First-principles data

ordered Mg<sub>0.5</sub>Zn<sub>0.5</sub>O (space group Pmn2<sub>1</sub>), uniaxially strained by -1.5% along [001] | MACE-MPA-0 (machine-learned potential) | cell volume per atom: 12.2 Å3/atom
AlTiGeN (space group P-6m2), pressure: 3 GPa | LDA | cell volume per atom: 14.6 Å3/atom
Cs<sub>2</sub>HgBiF<sub>6</sub> (space group Fm-3m), pressure: 3 GPa | PBEsol | DOS(E<sub>F</sub>): 0.329 states/eV per atom
CoNiCu<sub>2</sub> (space group P4mm) | PBEsol | cell volume per atom: 10.8 Å3/atom
Hf2NbTa2C5 (space group Imm2) | PBEsol (remark: doubtful: the k-mesh, or the interpolation on it, may be too coarse) | electronic DOS in a window of about ±0.2 eV centered on the Fermi energy: 0.312 states/eV per atom
Y3ScP4 (space group Pm-3m) | PBEsol (remark: without LO-TO splitting) | highest Γ-point phonon frequency: 309 cm⁻¹
Tl<sub>3</sub>SbS<sub>3</sub> (space group R3m) | GW (G0W0@PBEsol) | computed minimum direct band gap: 1.715 eV
Cr4Mn19B2C4 (space group Imm2) | PBE | magnetic moment per atom: 0.34 μ_B/atom
MnPtNi<sub>2</sub> (space group Pmm2), +2% (001) biaxial strain | PBE | electronic DOS in a window of about ±0.2 eV centered on the Fermi energy: 1.005 states/eV per atom | average band velocity magnitude at E<sub>F</sub>: 2.521 10⁵ m/s | spin polarization near the Fermi level: -28.04 % | largest single-site spin moment (m<sub>max</sub>): 3.511 μB
CoAl (space group Cm), +2% biaxial strain in the (010) plane, other dimensions held | PBEsol (remark: doubtful) | energy relative to the unstrained structure: 11.13 meV atom⁻¹
gallium arsenide | TASK | hole conductivity effective mass (directional harmonic mean): 0.153 m_0; vs lab value: hole mass = 0.5 m_e (zinc blende)
HfVSe<sub>4</sub> (space group Cmmm) | PBEsol | cell volume per atom: 22.9 Å3/atom
ordered Ge<sub>0.25</sub>Si<sub>0.75</sub>O<sub>2</sub> (space group Pmm2) | PBE0 (remark: doubtful: it includes the strain energy of another functional's geometry) | energy relative to the ordered Immm structure: 3.294 meV atom⁻¹
Fe<sub>7</sub>Ni (space group Im-3m), -1.6% (111) biaxial strain | PBE | cell volume per atom: 11.4 Å3/atom
ordered TiSi<sub>0.5</sub>Ge<sub>0.5</sub> (space group Pmmm), +1.5% (001) biaxial strain, out-of-plane dimension fixed | PBEsol | electronic DOS in a window of about ±0.2 eV centered on the Fermi energy: 0.587 states/eV per atom | ⟨σ<sub>∥</sub>⟩ (tension positive): 5.032 GPa
ZnGePAs (space group R3m), +2% (0001) biaxial strain | PET-OMAD-S (machine-learned potential) | cell volume per atom: 21.8 Å3/atom